Calculated properties

Boltzmann equation in PET-MAD, on a structure that the potential relaxed and DFT didn't gives ZnGa3GeP5 [P1] (temperature: 300) a share of the lattice thermal conductivity that is tunnelling between modes at 300 K by the Boltzmann equation in a learned potential of 0.00 %, a share of the heat-carrying phonons' scattering that is by four-phonon collisions at 300 K by the Boltzmann equation in a learned potential of 11.0 %, a free path beyond which half of the heat is carried at 300 K by the Boltzmann equation in a learned potential of 428.0 nm, a lattice thermal conductivity along a at 300 K by the Boltzmann equation in a learned potential of 51.21 W/(m K), a lattice thermal conductivity along b at 300 K by the Boltzmann equation in a learned potential of 49.72 W/(m K) and a lattice thermal conductivity along c at 300 K by the Boltzmann equation in a learned potential of 50.39 W/(m K). Boltzmann equation in PET-MAD, on a structure that the potential relaxed and DFT didn't gives Ag3TaTe4 [P-43m] (temperature: 300) a share of the lattice thermal conductivity that is tunnelling between modes at 300 K by the Boltzmann equation in a learned potential of 10.68 %, a share of the heat-carrying phonons' scattering that is by four-phonon collisions at 300 K by the Boltzmann equation in a learned potential of 48.9 %, a free path beyond which half of the heat is carried at 300 K by the Boltzmann equation in a learned potential of 24.1 nm, a lattice thermal conductivity along a at 300 K by the Boltzmann equation in a learned potential of 0.67 W/(m K), a lattice thermal conductivity along b at 300 K by the Boltzmann equation in a learned potential of 0.67 W/(m K) and a lattice thermal conductivity along c at 300 K by the Boltzmann equation in a learned potential of 0.67 W/(m K). Boltzmann equation in PET-OMat, on a structure that the potential relaxed and DFT didn't gives Mg4NiO5 [I4/mmm] (temperature: 300, grain: 20) a share of the lattice thermal conductivity that is tunnelling between modes at 300 K by the Boltzmann equation in a learned potential of 3.25 %, a share of the heat-carrying phonons' scattering that is by four-phonon collisions at 300 K by the Boltzmann equation in a learned potential of 7.4 %, a free path beyond which half of the heat is carried at 300 K by the Boltzmann equation in a learned potential of 33.9 nm, a lattice thermal conductivity along a at 300 K by the Boltzmann equation in a learned potential of 23.68 W/(m K), a lattice thermal conductivity along b at 300 K by the Boltzmann equation in a learned potential of 23.68 W/(m K) and a lattice thermal conductivity along c at 300 K by the Boltzmann equation in a learned potential of 16.65 W/(m K). Boltzmann equation in PET-MAD, on a structure that the potential relaxed and DFT didn't predicts that Sr3Nb3Mo4S14F3 [P-6] (temperature: 300) has a share of the lattice thermal conductivity that is tunnelling between modes at 300 K by the Boltzmann equation in a learned potential of 9.35 %, a share of the heat-carrying phonons' scattering that is by four-phonon collisions at 300 K by the Boltzmann equation in a learned potential of 18.2 %, a free path beyond which half of the heat is carried at 300 K by the Boltzmann equation in a learned potential of 16.3 nm, a lattice thermal conductivity along a at 300 K by the Boltzmann equation in a learned potential of 4.02 W/(m K), a lattice thermal conductivity along b at 300 K by the Boltzmann equation in a learned potential of 4.02 W/(m K) and a lattice thermal conductivity along c at 300 K by the Boltzmann equation in a learned potential of 0.46 W/(m K). Boltzmann equation in PET-MAD, on a structure that the potential relaxed and DFT didn't predicts that Mg4ZnS5 [P3m1] (temperature: 300, grain: 20) has a share of the lattice thermal conductivity that is tunnelling between modes at 300 K by the Boltzmann equation in a learned potential of 15.15 %, a share of the heat-carrying phonons' scattering that is by four-phonon collisions at 300 K by the Boltzmann equation in a learned potential of 11.1 %, a free path beyond which half of the heat is carried at 300 K by the Boltzmann equation in a learned potential of 6.9 nm, a lattice thermal conductivity along a at 300 K by the Boltzmann equation in a learned potential of 2.88 W/(m K), a lattice thermal conductivity along b at 300 K by the Boltzmann equation in a learned potential of 2.88 W/(m K) and a lattice thermal conductivity along c at 300 K by the Boltzmann equation in a learned potential of 1.71 W/(m K). Boltzmann equation in PET-MAD, on a structure that the potential relaxed and DFT didn't predicts that Hg2CdZnSe4 [I-42m] (temperature: 300) has a share of the lattice thermal conductivity that is tunnelling between modes at 300 K by the Boltzmann equation in a learned potential of 16.13 %, a share of the heat-carrying phonons' scattering that is by four-phonon collisions at 300 K by the Boltzmann equation in a learned potential of 38.2 %, a free path beyond which half of the heat is carried at 300 K by the Boltzmann equation in a learned potential of 5.6 nm, a lattice thermal conductivity along a at 300 K by the Boltzmann equation in a learned potential of 0.83 W/(m K), a lattice thermal conductivity along b at 300 K by the Boltzmann equation in a learned potential of 0.83 W/(m K) and a lattice thermal conductivity along c at 300 K by the Boltzmann equation in a learned potential of 0.42 W/(m K). Boltzmann equation in PET-MAD, on a structure that the potential relaxed and DFT didn't gives Mg3Cd5Se16 [P1] (temperature: 300) a share of the lattice thermal conductivity that is tunnelling between modes at 300 K by the Boltzmann equation in a learned potential of 18.34 %, a share of the heat-carrying phonons' scattering that is by four-phonon collisions at 300 K by the Boltzmann equation in a learned potential of 5.6 %, a free path beyond which half of the heat is carried at 300 K by the Boltzmann equation in a learned potential of 34.2 nm, a lattice thermal conductivity along a at 300 K by the Boltzmann equation in a learned potential of 1.27 W/(m K), a lattice thermal conductivity along b at 300 K by the Boltzmann equation in a learned potential of 1.36 W/(m K) and a lattice thermal conductivity along c at 300 K by the Boltzmann equation in a learned potential of 1.28 W/(m K). Boltzmann equation in PET-OMat, on a structure that the potential relaxed and DFT didn't gives LiCrO2 [R-3m] (temperature: 300) a share of the lattice thermal conductivity that is tunnelling between modes at 300 K by the Boltzmann equation in a learned potential of 4.39 %, a share of the heat-carrying phonons' scattering that is by four-phonon collisions at 300 K by the Boltzmann equation in a learned potential of 24.1 %, a free path beyond which half of the heat is carried at 300 K by the Boltzmann equation in a learned potential of 8.8 nm, a lattice thermal conductivity along a at 300 K by the Boltzmann equation in a learned potential of 10.12 W/(m K), a lattice thermal conductivity along b at 300 K by the Boltzmann equation in a learned potential of 10.12 W/(m K) and a lattice thermal conductivity along c at 300 K by the Boltzmann equation in a learned potential of 3.54 W/(m K). Boltzmann equation in PET-MAD, on a structure that the potential relaxed and DFT didn't gives Zn3NF3 [P-3m1] (temperature: 300) a share of the lattice thermal conductivity that is tunnelling between modes at 300 K by the Boltzmann equation in a learned potential of 18.00 %, a share of the heat-carrying phonons' scattering that is by four-phonon collisions at 300 K by the Boltzmann equation in a learned potential of 21.0 %, a free path beyond which half of the heat is carried at 300 K by the Boltzmann equation in a learned potential of 8.0 nm, a lattice thermal conductivity along a at 300 K by the Boltzmann equation in a learned potential of 2.63 W/(m K), a lattice thermal conductivity along b at 300 K by the Boltzmann equation in a learned potential of 2.63 W/(m K) and a lattice thermal conductivity along c at 300 K by the Boltzmann equation in a learned potential of 1.52 W/(m K). Boltzmann equation in PET-MAD, on a structure that the potential relaxed and DFT didn't gives CsCu3Hg2SnAs4Se12 [C2] (temperature: 300) a share of the lattice thermal conductivity that is tunnelling between modes at 300 K by the Boltzmann equation in a learned potential of 21.00 %, a share of the heat-carrying phonons' scattering that is by four-phonon collisions at 300 K by the Boltzmann equation in a learned potential of 12.0 %, a free path beyond which half of the heat is carried at 300 K by the Boltzmann equation in a learned potential of 33.6 nm, a lattice thermal conductivity along a at 300 K by the Boltzmann equation in a learned potential of 0.47 W/(m K), a lattice thermal conductivity along b at 300 K by the Boltzmann equation in a learned potential of 0.53 W/(m K) and a lattice thermal conductivity along c at 300 K by the Boltzmann equation in a learned potential of 0.51 W/(m K). Boltzmann equation in PET-MAD, on a structure that the potential relaxed and DFT didn't gives calcite-type AlBO3 (temperature: 300) a share of the lattice thermal conductivity that is tunnelling between modes at 300 K by the Boltzmann equation in a learned potential of 1.27 %, a share of the heat-carrying phonons' scattering that is by four-phonon collisions at 300 K by the Boltzmann equation in a learned potential of 3.5 %, a free path beyond which half of the heat is carried at 300 K by the Boltzmann equation in a learned potential of 36.3 nm, a lattice thermal conductivity along a at 300 K by the Boltzmann equation in a learned potential of 41.01 W/(m K), a lattice thermal conductivity along b at 300 K by the Boltzmann equation in a learned potential of 41.01 W/(m K) and a lattice thermal conductivity along c at 300 K by the Boltzmann equation in a learned potential of 39.78 W/(m K). Boltzmann equation in PET-MAD, on a structure that the potential relaxed and DFT didn't gives Li2GeO3 [Cmc21] (temperature: 300) a share of the lattice thermal conductivity that is tunnelling between modes at 300 K by the Boltzmann equation in a learned potential of 2.31 %, a share of the heat-carrying phonons' scattering that is by four-phonon collisions at 300 K by the Boltzmann equation in a learned potential of 5.2 %, a free path beyond which half of the heat is carried at 300 K by the Boltzmann equation in a learned potential of 45.3 nm, a lattice thermal conductivity along a at 300 K by the Boltzmann equation in a learned potential of 9.70 W/(m K), a lattice thermal conductivity along b at 300 K by the Boltzmann equation in a learned potential of 12.64 W/(m K) and a lattice thermal conductivity along c at 300 K by the Boltzmann equation in a learned potential of 17.28 W/(m K). Boltzmann equation in PET-OMat, on a structure that the potential relaxed and DFT didn't predicts that Ba3Sr2Co2N4 [P21/c] (temperature: 300) has a share of the lattice thermal conductivity that is tunnelling between modes at 300 K by the Boltzmann equation in a learned potential of 25.80 %, a share of the heat-carrying phonons' scattering that is by four-phonon collisions at 300 K by the Boltzmann equation in a learned potential of 10.7 %, a free path beyond which half of the heat is carried at 300 K by the Boltzmann equation in a learned potential of 20.2 nm, a lattice thermal conductivity along a at 300 K by the Boltzmann equation in a learned potential of 1.06 W/(m K), a lattice thermal conductivity along b at 300 K by the Boltzmann equation in a learned potential of 1.04 W/(m K) and a lattice thermal conductivity along c at 300 K by the Boltzmann equation in a learned potential of 1.12 W/(m K). Boltzmann equation in PET-MAD, on a structure that the potential relaxed and DFT didn't predicts that IrGaSi [Cmce] (temperature: 300) has a share of the lattice thermal conductivity that is tunnelling between modes at 300 K by the Boltzmann equation in a learned potential of 6.00 %, a share of the heat-carrying phonons' scattering that is by four-phonon collisions at 300 K by the Boltzmann equation in a learned potential of 3.0 %, a free path beyond which half of the heat is carried at 300 K by the Boltzmann equation in a learned potential of 33.7 nm, a lattice thermal conductivity along a at 300 K by the Boltzmann equation in a learned potential of 5.15 W/(m K), a lattice thermal conductivity along b at 300 K by the Boltzmann equation in a learned potential of 5.11 W/(m K) and a lattice thermal conductivity along c at 300 K by the Boltzmann equation in a learned potential of 4.98 W/(m K). Boltzmann equation in PET-MAD, on a structure that the potential relaxed and DFT didn't predicts that BaFe3PtSb12 [R-3] (temperature: 300, grain: 50) has a share of the lattice thermal conductivity that is tunnelling between modes at 300 K by the Boltzmann equation in a learned potential of 2.34 %, a share of the heat-carrying phonons' scattering that is by four-phonon collisions at 300 K by the Boltzmann equation in a learned potential of 4.6 %, a free path beyond which half of the heat is carried at 300 K by the Boltzmann equation in a learned potential of 123.6 nm, a lattice thermal conductivity along a at 300 K by the Boltzmann equation in a learned potential of 7.39 W/(m K), a lattice thermal conductivity along b at 300 K by the Boltzmann equation in a learned potential of 7.39 W/(m K) and a lattice thermal conductivity along c at 300 K by the Boltzmann equation in a learned potential of 7.48 W/(m K). Boltzmann equation in PET-MAD, on a structure that the potential relaxed and DFT didn't predicts that cubic perovskite RbPaO3 (temperature: 300) has a share of the lattice thermal conductivity that is tunnelling between modes at 300 K by the Boltzmann equation in a learned potential of 8.68 %, a share of the heat-carrying phonons' scattering that is by four-phonon collisions at 300 K by the Boltzmann equation in a learned potential of 22.2 %, a free path beyond which half of the heat is carried at 300 K by the Boltzmann equation in a learned potential of 6.8 nm, a lattice thermal conductivity along a at 300 K by the Boltzmann equation in a learned potential of 3.99 W/(m K), a lattice thermal conductivity along b at 300 K by the Boltzmann equation in a learned potential of 3.99 W/(m K) and a lattice thermal conductivity along c at 300 K by the Boltzmann equation in a learned potential of 3.99 W/(m K). Boltzmann equation in PET-MAD, on a structure that the potential relaxed and DFT didn't predicts that ZnSiP2 [I-42d] (temperature: 300) has a share of the lattice thermal conductivity that is tunnelling between modes at 300 K by the Boltzmann equation in a learned potential of 0.69 %, a share of the heat-carrying phonons' scattering that is by four-phonon collisions at 300 K by the Boltzmann equation in a learned potential of 6.2 %, a free path beyond which half of the heat is carried at 300 K by the Boltzmann equation in a learned potential of 386.0 nm, a lattice thermal conductivity along a at 300 K by the Boltzmann equation in a learned potential of 26.43 W/(m K), a lattice thermal conductivity along b at 300 K by the Boltzmann equation in a learned potential of 26.43 W/(m K) and a lattice thermal conductivity along c at 300 K by the Boltzmann equation in a learned potential of 24.60 W/(m K). Boltzmann equation in PET-MAD, on a structure that the potential relaxed and DFT didn't predicts that Tl8Al6Si6O24BrF [P23] (temperature: 300) has a share of the lattice thermal conductivity that is tunnelling between modes at 300 K by the Boltzmann equation in a learned potential of 53.93 %, a share of the heat-carrying phonons' scattering that is by four-phonon collisions at 300 K by the Boltzmann equation in a learned potential of 12.0 %, a free path beyond which half of the heat is carried at 300 K by the Boltzmann equation in a learned potential of 1.5 nm, a lattice thermal conductivity along a at 300 K by the Boltzmann equation in a learned potential of 1.07 W/(m K), a lattice thermal conductivity along b at 300 K by the Boltzmann equation in a learned potential of 1.07 W/(m K) and a lattice thermal conductivity along c at 300 K by the Boltzmann equation in a learned potential of 1.07 W/(m K). Boltzmann equation in PET-MAD, on a structure that the potential relaxed and DFT didn't gives Be5Se4S [R3m] (temperature: 300) a share of the lattice thermal conductivity that is tunnelling between modes at 300 K by the Boltzmann equation in a learned potential of 0.40 %, a share of the heat-carrying phonons' scattering that is by four-phonon collisions at 300 K by the Boltzmann equation in a learned potential of 6.1 %, a free path beyond which half of the heat is carried at 300 K by the Boltzmann equation in a learned potential of 136.9 nm, a lattice thermal conductivity along a at 300 K by the Boltzmann equation in a learned potential of 77.59 W/(m K), a lattice thermal conductivity along b at 300 K by the Boltzmann equation in a learned potential of 77.59 W/(m K) and a lattice thermal conductivity along c at 300 K by the Boltzmann equation in a learned potential of 43.21 W/(m K). Boltzmann equation in PET-MAD, on a structure that the potential relaxed and DFT didn't predicts that CaO [P-6m2] (temperature: 300) has a share of the lattice thermal conductivity that is tunnelling between modes at 300 K by the Boltzmann equation in a learned potential of 6.81 %, a share of the heat-carrying phonons' scattering that is by four-phonon collisions at 300 K by the Boltzmann equation in a learned potential of 8.4 %, a free path beyond which half of the heat is carried at 300 K by the Boltzmann equation in a learned potential of 13.2 nm, a lattice thermal conductivity along a at 300 K by the Boltzmann equation in a learned potential of 12.77 W/(m K), a lattice thermal conductivity along b at 300 K by the Boltzmann equation in a learned potential of 12.77 W/(m K) and a lattice thermal conductivity along c at 300 K by the Boltzmann equation in a learned potential of 8.38 W/(m K). When CaO (Fm-3m) is measured, the thermal conductivity is 14 W/(m K) (ceramic, pore-free). Boltzmann equation in PET-MAD, on a structure that the potential relaxed and DFT didn't gives Ba4SbNSe [I4mm] (temperature: 300) a share of the lattice thermal conductivity that is tunnelling between modes at 300 K by the Boltzmann equation in a learned potential of 14.91 %, a share of the heat-carrying phonons' scattering that is by four-phonon collisions at 300 K by the Boltzmann equation in a learned potential of 12.8 %, a free path beyond which half of the heat is carried at 300 K by the Boltzmann equation in a learned potential of 3.5 nm, a lattice thermal conductivity along a at 300 K by the Boltzmann equation in a learned potential of 1.04 W/(m K), a lattice thermal conductivity along b at 300 K by the Boltzmann equation in a learned potential of 1.04 W/(m K) and a lattice thermal conductivity along c at 300 K by the Boltzmann equation in a learned potential of 0.57 W/(m K). Boltzmann equation in PET-MAD, on a structure that the potential relaxed and DFT didn't gives Be2SiO4 [Pmn21] (temperature: 300) a share of the lattice thermal conductivity that is tunnelling between modes at 300 K by the Boltzmann equation in a learned potential of 0.00 %, a share of the heat-carrying phonons' scattering that is by four-phonon collisions at 300 K by the Boltzmann equation in a learned potential of 2.0 %, a free path beyond which half of the heat is carried at 300 K by the Boltzmann equation in a learned potential of 130.3 nm, a lattice thermal conductivity along a at 300 K by the Boltzmann equation in a learned potential of 59.55 W/(m K), a lattice thermal conductivity along b at 300 K by the Boltzmann equation in a learned potential of 76.25 W/(m K) and a lattice thermal conductivity along c at 300 K by the Boltzmann equation in a learned potential of 91.93 W/(m K). Boltzmann equation in PET-MAD, on a structure that the potential relaxed and DFT didn't gives CsHgGaTe3 [C2/c] (temperature: 300) a share of the lattice thermal conductivity that is tunnelling between modes at 300 K by the Boltzmann equation in a learned potential of 32.00 %, a share of the heat-carrying phonons' scattering that is by four-phonon collisions at 300 K by the Boltzmann equation in a learned potential of 15.0 %, a free path beyond which half of the heat is carried at 300 K by the Boltzmann equation in a learned potential of 16.9 nm, a lattice thermal conductivity along a at 300 K by the Boltzmann equation in a learned potential of 0.41 W/(m K), a lattice thermal conductivity along b at 300 K by the Boltzmann equation in a learned potential of 0.40 W/(m K) and a lattice thermal conductivity along c at 300 K by the Boltzmann equation in a learned potential of 0.23 W/(m K). Boltzmann equation in PET-MAD, on a structure that the potential relaxed and DFT didn't gives CsCuO [Cmcm] (temperature: 300) a share of the lattice thermal conductivity that is tunnelling between modes at 300 K by the Boltzmann equation in a learned potential of 11.71 %, a share of the heat-carrying phonons' scattering that is by four-phonon collisions at 300 K by the Boltzmann equation in a learned potential of 20.9 %, a free path beyond which half of the heat is carried at 300 K by the Boltzmann equation in a learned potential of 2.6 nm, a lattice thermal conductivity along a at 300 K by the Boltzmann equation in a learned potential of 0.75 W/(m K), a lattice thermal conductivity along b at 300 K by the Boltzmann equation in a learned potential of 0.51 W/(m K) and a lattice thermal conductivity along c at 300 K by the Boltzmann equation in a learned potential of 1.87 W/(m K).